DFT results

rVV10 run on ZrMo2WTe8 (Pm) finished: density of states N(E) averaged over approximately E_F ± 0.4 eV = 0.510 states/eV per atom
GGA-PBE run on PtNiAlAs (Pmn21), (100) surface plane, 7.4 Å film finished: average distance from each atom to its closest neighbor = 2.388 Å, z_max − z_min of the slab's atomic positions = 6.055 Å, shortest interatomic contact = 2.336 Å
r²SCAN run on FeRu3 (P63/mmc), (0001) surface plane, 10.4 Å film (remark: doubtful) finished: work function Φ = 5.00 eV
GGA-PBEsol run on ordered Ge0.5Si0.5O2 (P21) finished: computed E_gap = 4.14 eV
GGA-PBE run on HfTa4NbN6 (Cm) finished: density of states N(E) averaged over approximately E_F ± 0.4 eV = 0.332 states/eV per atom
SevenNet-l3i5 (machine-learned potential) run on LiC6 (P6/mmm), (10-10) surface, 3.7 Å film finished: surface energy γ = 3.06 J m-2
SevenNet-l3i5 (machine-learned potential) run on CdZnSnO4 (Imma) finished: average volume per atom = 13.3 Å³/atom
GGA-PBEsol run on CdHfO3 (R3c), neutral O vacancy, 70-atom cell, from the pure elements finished: ΔE_f = 4.61 eV
GGA-PBE run on Nb2VC3 (Immm) finished: density of states N(E) averaged over approximately E_F ± 0.4 eV = 0.499 states/eV per atom, mixing enthalpy with respect to Fm-3m NbC and Fm-3m VC = 53.75 meV/atom
GGA-PBEsol run on Cu2Sb-type manganese aluminum germanide (P4/nmm), neutral vacancy on the Ge sublattice (V_{Ge}), 24-atom cell, from the pure elements finished: ΔE_f = 2.34 eV
rev-vdW-DF2 run on manganese phosphorus trisulfide (C2/m), neutral S-on-P antisite defect (S_{P}), 30-atom cell finished: total magnetization of the cell = 1 μB, maximum atom-resolved spin moment = 4.128 μB
GGA-PBE run on alpha-quartz GeO2 (P3121), (0001) surface, 9.6 Å film finished: computed lowest direct bandgap = 3.547 eV; vs experimental value: bulk GeO2 (hexagonal, quartz type, P3121): band gap = 6.6 eV
PET-MAD-S 1.6 (machine-learned potential) run on AgCuF4 (P21/c), (001) surface plane, 8.6 Å film finished: surface energy γ = 0.22 J m-2
MACE-MPA-0 (machine-learned potential) run on TaMoAs2I2 (Cm), ultrathin sheet, 1 layer (remark: doubtful: it includes the strain energy of another functional's geometry) finished: ΔE_f = -0.06 eV per atom
GGA-PBE run on InGa3PBiSb2 (Cm) finished: average distance between Sb and its 4 nearest neighbours = 2.730 Å, average distance between Bi and its 4 nearest neighbours = 2.778 Å
PBE+D3(BJ) run on sodium telluride, (110) slab, about 8 Å thick, with Ag for the outermost Na finished: computed E_gap = 0.31 eV
PET-OMat-S (machine-learned potential) run on TaNbAs2Sb2 (Cm) finished: ΔE_f = -0.28 eV per atom
GFN1-xTB (tight binding) run on NbMoS4 (Pmma) finished: density of states N(E) averaged over approximately E_F ± 0.4 eV = 0.578 states/eV per atom
r²SCAN run on aluminum (I4/mmm), substitutional Si (Si_{Al}), 1 in 36 finished: density of states N(E) averaged over approximately E_F ± 0.4 eV = 0.353 states/eV per atom
GGA-PBE run on Pb3Cd2SeTe4 (R-3m), (11-20) surface, 8.8 Å film finished: ionization potential = 4.65 eV
HSE run on ordered Sn0.5Ge0.5O2 (Cmmm), (100) surface plane, 6.5 Å film finished: conduction band minimum below the vacuum level = 6.74 eV
MACE-MPA-0 (machine-learned potential) run on Hf2TaC3 (I4/mmm) (remark: without LO-TO splitting) finished: highest Γ-point phonon frequency = 654 1/cm
r²SCAN run on FeCoSi2 (P21), (100) surface plane, 4.4 Å film finished: maximum atom-resolved spin moment = 2.540 μB
r2SCAN+D3(BJ)-ATM run on Zr4N4Cl3I, ultrathin sheet finished: effective mass of electrons = 0.35 m₀
GGA-PBE run on Mn3Ir (P63/mmc), (0001) surface, 5.9 Å film (remark: doubtful: it includes the strain energy of another functional's geometry) finished: surface energy γ = 3.04 J m-2
GGA-PBE run on M'-type yttrium tantalate, neutral vacancy on the Y sublattice (V_{Y}), 24-atom cell, from the pure elements (remark: doubtful) finished: ΔE_f = 14.19 eV
SevenNet-l3i5+D3(BJ) (machine-learned potential) run on RbAlHf2S6 (P4/mmm) finished: elastic stiffness coefficient c44 = 17.61 GPa, highest phonon frequency at q = 0 for the cell used in the calculation = 429.3 1/cm, Voigt-Reuss-Hill Poisson ratio ν_VRH = 0.296, isotropic aggregate V_P = 4.998 km s⁻¹, shear sound speed (polycrystalline) = 2.688 km s⁻¹, θ_D from the mean sound velocity = 306.1 K
GGA-PBEsol run on TaAsP (C2/m) finished: arithmetic mean of the Voigt and Reuss shear moduli = 107.3 GPa, Young's modulus (Voigt–Reuss–Hill average) = 262.7 GPa, Voigt-Reuss-Hill Poisson ratio ν_VRH = 0.224, isotropic aggregate V_P = 5.639 km s⁻¹, shear sound speed (polycrystalline) = 3.364 km s⁻¹, θ_D from the mean sound velocity = 433.3 K
GGA-PBE run on W2MoSi5Ge (P1) finished: mixing enthalpy with respect to C222 W2MoSi6 and C222 W2MoGe6 = 18.40 meV/atom
GGA-PBEsol run on InAl2GaP4 (Cm) finished: effective mass of electrons = 0.23 m₀
GGA-PBE run on AgInI4 (P2/m), sheet, 1 layer finished: conduction band minimum below the vacuum level = 4.80 eV
GGA-PBEsol run on Si2CGe (P3m1), P at the Ge position (P_{Ge}), 25% P finished: density of states N(E) averaged over approximately E_F ± 0.4 eV = 0.264 states/eV per atom